First-principles data

At the HSE level, a neutral Be vacancy in BeZnTe2 in P-4m2 (32-atom cell) (remark: doubtful: the run may have ended in a false, metastable or unconverged electronic or spin state) shows a theoretical largest gap near EF of 2.314 eV, a total spin magnetic moment of the cell of 0.250 μ_B and a maximum local spin moment of 0.028 μ_B.
At the HSE level, a neutral indium antisite on the gallium site (5-fold site) in Ga2In3Sc3N8 in Cm, monoclinic (48-atom cell) shows a theoretical largest gap near EF of 2.303 eV and a theoretical energy separation between the highest filled and lowest empty states of 2.303 eV.
At the HSE level, a germanium-on-phosphorus substitution in Al2GaPSb2 in Cm, monoclinic (1 in 6) shows a theoretical largest gap near EF of 1.234 eV and a theoretical energy separation between the highest filled and lowest empty states of 0.000 eV.
At the HSE level, a titanium-on-hafnium substitution in BaB2HfO6 in R-3, rhombohedral (1 in 4) shows a theoretical largest gap near EF of 4.717 eV and a theoretical energy separation between the highest filled and lowest empty states of 4.717 eV.
According to HSE, a neutral vacant sulfur site (site 2 of 8) in a sheet of Mo4TiS8Se2 (30-atom cell) (remark: doubtful) has a theoretical largest gap near EF of 0.235 eV.
According to HSE, a neutral vacant gallium site (site 3 of 3) in Ga2InP3 in P2, monoclinic (24-atom cell) has a theoretical largest gap near EF of 1.550 eV and a theoretical energy separation between the highest filled and lowest empty states of 0.000 eV.
At the PBE0 level, an antimony-on-silicon substitution in gadolinium pyrosilicate (Gd2Si2O7) in C2/m, monoclinic (1 in 6) (remark: doubtful) shows a theoretical largest gap near EF of 2.671 eV.
At the WC level, a neutral vacant phosphorus site in Be2SrP2 in I4/mmm, tetragonal (25-atom cell) shows a theoretical largest gap near EF of 0.639 eV and a theoretical energy separation between the highest filled and lowest empty states of 0.000 eV.
At the r²SCAN level, a neutral Ga-on-In antisite (next to 3 As and 1 P) in In3Ga5P2As6 in C2 (32-atom cell) shows a theoretical largest gap near EF of 0.465 eV and a theoretical energy separation between the highest filled and lowest empty states of 0.465 eV.
According to DD-r²SCANH, P substituting for O (site 1 of 4) in Sr2GeO4 in P21/c (1 in 16) has a theoretical largest gap near EF of 3.344 eV, a theoretical energy separation between the highest filled and lowest empty states of 3.344 eV, a total spin magnetic moment of the cell of 1 μ_B and a maximum local spin moment of 0.420 μ_B.
According to r²SCAN50, SnHfS2Se2 in P-3m1, trigonal has a theoretical largest gap near EF of 3.134 eV and a theoretical energy separation between the highest filled and lowest empty states of 3.134 eV.
According to DD-RSH-CAM, a titanium-on-germanium substitution in zinc metagermanate (ZnGeO3) in Pnma, orthorhombic (1 in 8) has a theoretical largest gap near EF of 5.794 eV and a theoretical energy separation between the highest filled and lowest empty states of 5.794 eV.
At the mTASK level, a bismuth-on-selenium substitution in Ag3NO3Se in R3c, rhombohedral (1 in 4) shows a theoretical largest gap near EF of 0.804 eV and a theoretical energy separation between the highest filled and lowest empty states of 0.000 eV.
According to HSE, an arsenic-on-tungsten substitution in wolframite-type magnesium tungstate (1 in 8) has a theoretical largest gap near EF of 2.949 eV, a theoretical energy separation between the highest filled and lowest empty states of 1.345 eV, a total spin magnetic moment of the cell of 1 μ_B and a maximum local spin moment of 0.423 μ_B. Measurements on undoped MgWO4 (wolframite, P2/c) find a band gap of 4.06 eV (direct, optical absorption).
According to HSE, a neutral interstitial fluorine atom in Si9C in I-4, tetragonal (30-atom cell) has a theoretical largest gap near EF of 1.310 eV and a theoretical energy separation between the highest filled and lowest empty states of 0.000 eV.
According to r²SCAN, Al5Ga3P5As3 in Cm, monoclinic has a theoretical largest gap near EF of 1.723 eV and a theoretical energy separation between the highest filled and lowest empty states of 1.723 eV.
According to r²SCANh, WNaKO2F4 in P4/nmm, tetragonal has a theoretical largest gap near EF of 3.681 eV and a theoretical energy separation between the highest filled and lowest empty states of 3.681 eV.
According to optB86b-vdW, a neutral interstitial fluorine atom in HPbOI in C2/m, monoclinic (32-atom cell) (remark: doubtful: the cell, or its vacuum, may be too small for this result) has a theoretical largest gap near EF of 1.160 eV.
At the GW (G0W0 from r²SCAN) level, ReLi5O6 in C2/m, monoclinic shows a theoretical largest gap near EF of 4.118 eV and a theoretical energy separation between the highest filled and lowest empty states of 4.118 eV.
According to GW (G0W0 from HSE06), Bi substituting for Sr in double perovskite Sr2AlTaO6 in Fm-3m (1 in 8) has a theoretical largest gap near EF of 2.950 eV and a theoretical energy separation between the highest filled and lowest empty states of 2.403 eV.
At the GW (G0W0 from r²SCAN) level, a neutral As-on-Al antisite (site 4 of 6) in In2Al6P5As3 in P3m1 (64-atom cell) shows a theoretical largest gap near EF of 0.496 eV and a theoretical energy separation between the highest filled and lowest empty states of 0.496 eV.
According to optB88-vdW, a neutral Cd vacancy (site 4 of 5) in Cd5ZnTe6 in Pm (24-atom cell) has a theoretical largest gap near EF of 0.693 eV and a theoretical energy separation between the highest filled and lowest empty states of 0.000 eV.
At the LDA level, a niobium-on-magnesium substitution in magnesium orthosilicate (Mg2SiO4) in I41/amd, tetragonal (1 in 8) (remark: doubtful: the moment doesn't fit the electron count, so bands are partly filled on this k-mesh) shows a theoretical largest gap near EF of 3.076 eV and a theoretical energy separation between the highest filled and lowest empty states of 0.000 eV. When undoped Mg2SiO4 (forsterite, olivine, Pnma) is measured, the band gap is 8.8 eV (approximate).
According to vdW-DF-cx, a lanthanum-on-barium substitution in BiBaK2H in P2/m, monoclinic (1 in 6) has a theoretical largest gap near EF of 0.378 eV and a theoretical energy separation between the highest filled and lowest empty states of 0.000 eV.